First-principles data

## TiRhAs (Pnma)
r2SCAN results
calculated density: 8.36 g/cc
E_compound − E_competing phases: 53 meV per atom
atomization energy per atom: 5.29 eV/atom
density of states at the Fermi level: 0.14 per eV per atom

## Zn₁₂Ca (I4/mmm, No. 139)
r2SCAN results
calculated density: 6.86 g/cc
E_compound − E_competing phases: 46 meV per atom
atomization energy per atom: 1.67 eV/atom
density of states at the Fermi level: 0.23 per eV per atom